First-principles data

- LiCo<sub>2</sub>Ni<sub>6</sub>Ga<sub>9</sub>As<sub>2</sub> in No. 10: PBEsol net spin moment 0.00 μB per atom